Simulation summary

Task: estimate the scalar-relativistic LDA result for the carbon–aluminum neutral-atom pair in isolation (lowest-lying state found, classical elastic scattering, repulsive part of the interaction, vs. relative kinetic energy) (remark: not checked against measurements).
Answer: momentum-transfer cross section at 100 eV 1.72 Å², momentum-transfer cross section at 300 eV 0.857 Å², momentum-transfer cross section at 1000 eV 0.356 Å² and momentum-transfer cross section at 3000 eV 0.126 Å²

Task: estimate the RPBE on rescaled r2SCAN geometries result for a free-standing 1.1 nm thick (111) film of Rh [Fm-3m] (5 atomic layers, with 8 Cl atoms/nm² adsorbed in an ordered layer on the top face) (remark: this method missed its lab check on elements' work functions).
Answer: mean work function φ (upper and lower surfaces) 4.98 eV

Task: estimate the HSE06-D3(BJ)//r2SCAN+rVV10 result for the reaction H* + H* → H2(g) (recombinative desorption) at neighbouring atoms of two dimers in one row (Si-H and Si-H) on otherwise clean 2×1-reconstructed Si(001) with the first atom's dimer partner replaced by one Ga atom (surface supercell of 2.36 nm²) (remark: not checked against measurements; a bare dimer is flat rather than buckled in some state).
Answer: net reaction energy to the desorbed, separated products 2.06 eV and ΔE_rxn (adsorbed products, before desorption) 2.13 eV

Q: What does r2SCAN+rVV10 give for a single Ru adatom at an A step (with a square microfacet) of Pt(111) (remark: the adatom is metastable, as it's lower once it enters or rearranges the surface; the slab's magnetism may be an artefact)?
A: The energy at the lower step edge relative to the terrace is -1.226 eV.

Q: What does r2SCAN+rVV10//rev-vdW-DF2 give for CCHC(C)CHC(ads) on Ru(101̄1) (remark: the same calculation in rev-vdW-DF2 missed its lab check)?
A: The formation energy ΔEf with respect to gaseous CH₄ and H₂ is 5.83 eV.

Q: What does ωB97M-V//PBE0-D3(BJ) give for the gas-phase reaction GaCl2(iPr-amd) → GaCl2 + iPr-amd (iPr-amd: N,N'-diisopropylacetamidinato) (remark: not checked against measurements)?
A: The enthalpy of bond dissociation at 298 K is 412.8 kJ/mol, the Gibbs free energy of reaction at 298 K and 1 bar is 353 kJ/mol, the Gibbs free energy of reaction at 500 K and 1 bar is 309 kJ/mol and the Gibbs free energy of reaction at 700 K and 1 bar is 266 kJ/mol.

Q: What does transition-state theory on ωB97M-V//r2SCAN+rVV10 give for the reaction Hthd → thd* + H* (by O-H scission, opening one of the surface's Si-O bonds; Hthd = 2,2,6,6-tetramethyl-3,5-heptanedione (enol)) on amorphous SiO2 with 4.1 OH per nm² (1.45 nm² cell, gas at 10 Pa) (remark: r2SCAN+rVV10 missed its lab check on sticking probabilities; one patch of a glass that a learned potential made; the product can fall back, so it assumes a further step that takes 1 s; the slab has a lower form; with estimated vibrations)?
A: The base-10 logarithm of the per-site net rate in s⁻¹ at 150 °C, assuming no competing reactions is -7.4, the base-10 logarithm of the per-site net rate in s⁻¹ at 250 °C, assuming no competing reactions is -8.6, the base-10 logarithm of the per-site net rate in s⁻¹ at 350 °C, assuming no competing reactions is -9.7 and the base-10 logarithm of the per-site net rate in s⁻¹ at 450 °C, assuming no competing reactions is -10.5.

Task: estimate the ωB97M-V/C-PCM//B3LYP-D4 result for the aqueous oxidation of the Ge-Si bond of GeH2(SiH3)-SiH3 (a cluster model of SiGe) by peracetic acid with HF (3 further explicit waters, etchant at 1 mol/L, its parts already together, one-step oxidation) (remark: this method missed its lab check).
Answer: Gibbs free energy of association of the separated reactants into the reactant complex at 25 °C 37.6 kJ/mol, Gibbs energy of the transition state relative to the separated reactants (Ge-O forms, Si-O forms, Ge-Si breaks, O-O breaks and 2 H transfers, 25 °C) 117.7 kJ/mol and relative free energy of the product complex (PC) at 25 °C, with the sum of the isolated reactants set to zero -395.7 kJ/mol

Q: What does scalar-relativistic r2SCAN give for an isolated pair of neutral Al and I atoms (lowest electronic state found, positive if the I end is positive)?
A: The dipole moment function μ(R) at R = 2 Å is 1.73 D and the dipole moment function μ(R) at R = 2.2 Å is 0.64 D.

Task: estimate the HSE06-D3//r2SCAN+rVV10 result for SiCl2 adsorbed on Si(100)-(2×1), with one H on each dimer atom (coverage 0.85 per nm², reacted: its Si on 2 Si, inserted into a surface bond, and in the surface 1 Si-Si bond opened) (remark: not checked against measurements; other products may be lower).
Answer: ΔE_ads, reactive, from the gas phase (exothermic < 0) -1.16 eV

Task: estimate the BEEF-vdW on rev-vdW-DF2 geometries result for an ordered monolayer of the thiol C12H26S (R-SH → RS* + ½ H2, R = dodecyl) on Ta(110) (clean surface) (remark: this kind of calculation missed its lab check).
Answer: grafting density σ with minimum energy per molecule (σ = 3.72, 4.35 or 5.21) 4.35 molecules/nm²

Task: estimate the a collision-limit estimate on CCSD(T)//PBE0-D3(BJ) result for the gas-phase reaction ZnMe → Zn + Me (remark: not checked against measurements).
Answer: upper-bound log10 k(p→∞) at 200 °C, with k in s⁻¹ 7.8, upper-bound log10 k(p→∞) at 300 °C, with k in s⁻¹ 9.1 and upper-bound log10 k(p→∞) at 400 °C, with k in s⁻¹ 10.1

Task: estimate the rev-vdW-DF2//r2SCAN+rVV10 result for the reaction [C2H3O2]* + Ru(tmm)(CO)3 → [C2H3O2]Ru(tmm)(CO)2* + CO (Ru(tmm)(CO)3 = tricarbonyl(trimethylenemethane)ruthenium) at a full inhibitor layer of acetic acid (bound by AcOH + OH* → C2H3O2* + H2O; 5.7 per nm²), less one molecule per cell, on wurtzite CoO(0001) with 5.7 bridging OH per nm² (a model of cobalt's native oxide) (1.40 nm² cell) (remark: not checked against measurements; this method nearly closes the oxide's gap).
Answer: ΔEr for forming the adsorbed products from the non-interacting reactants 0.83 eV and ΔE, separated reactants → separated products 1.76 eV

Q: What does HISS give for an oxygen vacancy close to the interface between amorphous Al₂O₃ and (2̄01) β-Ga₂O₃ (at a depth of 4.4 Å in amorphous Al₂O₃ from interface 2, 3-fold coordinated by Al) (remark: one site in one model; shallow levels aren't counted; a nearby site is lower; a lower state of another sort isn't counted; a lower structure may be missing)?
A: The stable charge with the Fermi level at the VBM of β-Ga2O3 is 2 e and the stable charge with the Fermi level at the CBM of β-Ga2O3 is 1 e.

Q: What does HSE06 (relaxed in HSE06) give for interstitial F in amorphous In-Ga-Zn oxide (In:Ga:Zn = 2:1:1) (at a site where it rests at charge -1 as a fluoride ion, with F bonded to Zn at 1.96 Å, Zn at 2.03 Å, Fermi level at the conduction band minimum, against ½F2) (remark: a learned potential made the glass; not checked against measurements; one site in one model)?
A: The formation energy of the defect in the -1 charge state is -3.02 eV.

Q: What does a collision-limit estimate on PBE0-D3(BJ) give for the gas-phase reaction BMe2(Me-amd) → BMe2 + Me-amd (Me-amd: N,N'-dimethylacetamidinato) (remark: not checked against measurements)?
A: The upper-bound log10 k(p→∞) at 200 °C, with k in s⁻¹ is -33.6, the upper-bound log10 k(p→∞) at 300 °C, with k in s⁻¹ is -24.2 and the upper-bound log10 k(p→∞) at 400 °C, with k in s⁻¹ is -17.6.

Task: estimate the PBE0-D3(BJ)/SMD//B3LYP-D4 with 12 explicit outer waters result for the conversion of [MoO(OH)₃(H₂O)] to [MoO(NH₃)(OH)₃(H₂O)] by uptake of one NH₃ molecule in water (remark: not checked against measurements, and ωB97M-V/SMD's mean absolute error on binding constants is 1.8 log units).
Answer: logarithmic equilibrium constant log K at 25 °C 2.5

Task: estimate the transition-state theory on rev-vdW-DF2//r2SCAN+rVV10 result for the reaction [C8H17O3P]H* + MoCl5 → [C8H17O3P]MoCl4* + HCl at a full inhibitor layer of octylphosphonic acid (bound by OctPO3H2 + NH2* → PC8H18O3* + NH3; 4.3 per nm²) on a-Si₃N₄ with 4.3 NH₂/nm² and 4.3 NH/nm² (cell footprint 1.16 nm², gas pressure set to 10 Pa) (remark: not checked against measurements; from a constrained structure, not a true saddle; its edge-sharing tetrahedra may be unusually reactive; one patch of a glass that a learned potential made; the products lie above the transition state; the slab has a lower form; with estimated vibrations).
Answer: Arrhenius activation energy of the surface reaction starting from the adsorbed state at 400 °C 2.34 eV, decadic logarithm of the rate coefficient in s⁻¹ for reaction out of the adsorbed state at 400 °C -6.8 and log10 of the reaction probability per surface collision at 400 °C -21.1

Task: estimate the r²SCAN result for the basal Shockley partial with an angle of 90° between its Burgers vector and line direction in InN [#186] (slip vector 1/3⟨1-100⟩, slip plane (0001), line sense along ⟨11-20⟩, minimum-energy core found, arrayed dipoles with a core-to-core spacing of 12 Å) (remark: not checked against measurements; the cell has little or no gap, so it may not be converged; a split core, whose energy depends on the cell).
Answer: total energy per unit length of dislocation line, E_core + Eel + ESF, In/N core average 0.758 eV/Å

Task: estimate the ωB97M-V/SMD//B3LYP-D4 with no outer waters result for aqueous [CdF2(OH)(H2O)]⁻ (distorted tetrahedral, singlet).
Answer: energy of the highest occupied molecular orbital -10.113 eV, lowest unoccupied molecular orbital (LUMO) energy (state may be diffuse) 0.557 eV, ΔE_solv (continuum model) -337.9 kJ/mol and magnitude of the dipole moment with the center of mass as origin 8.26 D

Q: What does HSE06//r2SCAN+rVV10 give for the hydroxylated β-Ga₂O₃(010) surface (5.8 terminal OH nm⁻², 5.8 bridging OH nm⁻²) after substitution of Cl for 5.8 OH nm⁻² (cell area 1.37 nm²)?
A: The highest occupied energy level in the top half of the slab with respect to vacuum is -8.54 eV and the lowest empty level of the top half of the slab, measured from vacuum is -4.40 eV.

Q: What does HISS give for a single H atom trapped in an O vacancy in amorphous InGaZnO₄, cooled at 270 K/ps (remark: a learned potential made the glass; not checked against measurements; leaves out levels buried in the valence band; some of its traps are shallow in r2SCAN, and may ionise in a larger cell)?
A: The σ of the occupied KS defect level over sites, charge -1 is 0.57 eV.

Task: estimate the optB88-vdW//rev-vdW-DF2 result for CH3CH2CH2CH3 adsorbed on Si-terminated TiSi(210) (axes b < c < a) (remark: the same calculation in rev-vdW-DF2 missed its lab check on binding energies).
Answer: adsorption free energy in the harmonic approximation at 200 °C and 10 Pa 0.60 eV, adsorption free energy in the harmonic approximation at 300 °C and 10 Pa 0.83 eV and adsorption free energy in the harmonic approximation at 400 °C and 10 Pa 1.06 eV

Q: What does HISS give for tantalum at the hafnium position in o-HfO₂ [#29] (total magnetic moment 1 μB for q = -2 and 0 μB for q = -3, metastable configuration at q = -3) (remark: one charge is never the lowest (negative U); a lower electronic state was found; such values missed their lab check)?
A: The full width at half maximum of the emission band at 0 K for hole capture at charge -3 is 0.39 eV.

Q: What does r²SCAN give for interstitial O in a stack of amorphous SiO2 between TiN(001) electrodes with 1.7 more O per nm² (2.0 Å from the electrode's outer plane at interface 1, 8.6×10¹³ per cm²) (remark: one site in one model)?
A: The number of electrons the electrode gains from the defect, from Bader analysis is -1.11, the shortest interatomic distance from the O atom to a bonded neighbor, Si is 1.71 angstrom and the Bader effective charge of the O atom (negative = electrons gained) is -1.28 e.

Q: What does r2SCAN+rVV10 give for a vacancy of O at the 180° domain wall on (010) in polar orthorhombic (Pca21) Hf0.5Zr0.5O2 (with the tetragonal pattern kept and the polar layers in register, cations ordered in planes that alternate along c, charge 0, defect at (0.25, 0.25, 0.25) of the non-polar parent's cell, 4-fold O site, one defect per 53 Å² of wall, wall moving with oxygen staying in its cation tetrahedron) (remark: not checked against measurements)?
A: The activation energy of the single wall step that crosses the defect, taken in the easier direction is 0.096 eV, the energy barrier for the domain wall to step through the defect in the harder direction is 0.191 eV, the largest overall uphill energy for the domain wall to get past the defect, easier of the two directions is 0.207 eV, the overall DW propagation barrier across the defect site (harder direction) is 0.233 eV and the energy barrier for moving the defect-free domain wall over the same wall area is 0.141 eV.

Task: estimate the rev-vdW-DF2 with spin-orbit coupling result for the SWSe/SeWS bilayer of Janus WSSe in the AbA BcB configuration (stacking read from the bottom up, capitals denote anions, doped in a symmetric double-gate geometry, carrier temperature 300 K, ions clamped, steps taken as upper minus lower vacuum after extrapolating each to halfway between the outermost atomic planes) (remark: the same calculation in r2SCAN+rVV10 missed its lab check).
Answer: potential step at an electron density of 3×10¹³ cm⁻² -10.6 mV

Q: What does r2SCAN+rVV10//rev-vdW-DF2 give for *SiH₂Cl → *SiHCl + *H over Mo(110) (remark: the same calculation in rev-vdW-DF2 missed its lab check)?
A: The activation energy from the adsorbed reactant is 0.12 eV.

Q: What does ωB97M-V//ωB97X-D3(BJ) give for gaseous CH3?
A: The 2S+1 (ground state) is 2.

Q: What does r2SCAN-D4//ωB97X-D3(BJ) give for the gas-phase dissociative ionization e⁻ + TiMeCl → TiMe⁺ + Cl + 2 e⁻ (remark: not checked against measurements)?
A: The thermodynamic threshold (T = 0 K) is 11.52 eV.

Task: estimate the HSE06 ΔSCF on r2SCAN geometries result for a Zn atom (neighbours O at 2.02, 2.06, 2.06, 2.11 and 2.12 Å; nearest metal Zn at 2.81 Å) in amorphous In-Ga-Zn oxide (In:Ga:Zn = 5:1:6) (defect-free, quenched sample 3) (remark: not checked against measurements; a learned potential made the glass).
Answer: Zn 2p chemical shift in binding energy, referenced to the average of all Zn sites in the defect-free film -0.15 eV

Task: estimate the PBEsol ΔSCF on r2SCAN+rVV10 geometries result for an O atom (bonded to C, and to Ti of the surface; accepting an H bond from O) of intact adsorbed acetylacetone (enol) on pristine TiN(100) (adsorbed at a surface density of 0.86 × 10¹⁴ per cm²) (remark: its lab check passed, but had no case like this).
Answer: O 1s binding energy (referenced to the Fermi level, calibrated to one measured line) 531.41 eV